Calculated properties

Q: What does r2SCAN meta-GGA give for In on Ga's site next to Ti on Ga's site in beta-Ga2O3 [C2/m]?
A: The complex binding energy for In_Ga (q = 0) + Ti_Ga (q = +1) -> (In_Ga-Ti_Ga) (q = +1) (positive = bound) is 0.03 eV and the complex binding energy for In_Ga (q = 0) + Ti_Ga (q = 0) -> (In_Ga-Ti_Ga) (q = 0) (positive = bound) is 0.02 eV.

Task: estimate the r2SCAN meta-GGA result for the (101̄0) surface plane of hexagonal BaSn₅ [P6/mmm, #191] (2 Sn termination above 2 Sn).
Answer: work function Φ 4.2 eV

Task: estimate the r²SCAN+rVV10 result for the (110) surface plane of tetragonal Sc₅Te₄ [I4/m, #87] (Te termination above Sc).
Answer: atom-projected moment m of the Sc atoms closest to the surface 0.54 μB

Task: estimate the r²SCAN with HSE06 band edges result for O vacancy in baddeleyite-type TiO2 [P21/c] (site 4e at 0.44 0.18 0.65) (remark: further charges may be stable).
Answer: 300 K emission peak width (FWHM) for capture of a VBM hole by the +1 charge state 0.42 eV